Calculated properties

NaCa2ScS4 (Cmmm)
functional: r2SCAN+rVV10
volume: 21.5 Å³/atom

Ba2MgTeO6 (Fm-3m)
functional: DD-r2SCANH with spin-orbit coupling
calculated band gap: 5.49 eV